## Al2Ni6B (Fm-3m)
r2SCAN meta-GGA results
elastic modulus c11: 292 GPa
elastic modulus c12: 161 GPa
elastic modulus c44: 65.9 GPa

## ZnAg2SiTe4 (I-42m)
HSE06 hybrid DFT results
theoretical direct band gap: 0.96 eV
bandgap calculated with spin–orbit coupling (SOC): 0.72 eV
theoretical SOC-corrected minimum direct gap: 0.72 eV

## K6InS4Cl (P63mc)
r2SCAN+rVV10 results
mean Bader atomic volume of potassium: 22.0 Å3
mean Bader atomic volume of indium: 18.1 Å3
mean Bader atomic volume of sulfur: 39.3 Å3
mean Bader atomic volume of chlorine: 32.2 Å3

## Ir2Mg4B3 (C2/m)
r2SCAN meta-GGA results
Fermi-level DOS projected onto Ir 5d orbitals (per eV per Ir atom): 0.30
Fermi-level DOS projected onto B 2p orbitals (per eV per B atom): 0.27

## fcc Pb
r2SCAN meta-GGA results
interband ε2 averaged over 800–2500 nm: 5.7

## Al3Pt4La2 (Cmce)
r2SCAN meta-GGA results
E_form: -1.16 eV/atom

## AlMg11Ca (C2/m)
r2SCAN meta-GGA results
real permittivity ε′ at 633 nm: -28
optical dielectric constant (imaginary part, 633 nm): 16

## PbNa4Si2Se6 (C2)
r2SCAN+rVV10 results
splitting of the top two valence bands: 0.65 eV